Calculated properties

Mg3CdTe4 (P-43m), Zr on Mg's site, an ordered alloy | r²SCAN+rVV10 with HSE06 band edges (remark: such peaks were too low in GaN) | vertical emission energy for radiative electron capture by the +2 state 1.37 eV
zircon (ZrSiO₄), Ni in an interstitial position (Niᵢ) | r²SCAN with HSE06 band edges (remark: a lower state may be missing; such peaks were too low in GaN) | emission peak energy for radiative hole capture in charge state +1 2.02 eV
luzonite Ga₀.₇₅Al₀.₂₅As (P4̄3m), Ga-site C (CGa), ordered phase of the alloy | r²SCAN with HSE06 band edges (remark: such peaks were too low in GaN; this method missed its lab check on levels) | emission peak energy for radiative hole capture in charge state 0 0.95 eV
2H-MoSe2 (P63/mmc), I on Se's site | r²SCAN+rVV10 with HSE06 band edges (remark: not converged with the cell's size; such peaks were too low in GaN; this method missed its lab check on levels) | emission peak energy for radiative hole capture in charge state 0 1.01 eV
B-Nb₂O₅, O-site Br (BrO), 4e Wyckoff site, 2 Nb neighbours, mean distance 1.93 Å | r²SCAN with HSE06 band edges (remark: such peaks were too low in GaN; this method missed its lab check on levels) | vertical emission energy for radiative electron capture by the +2 state 2.36 eV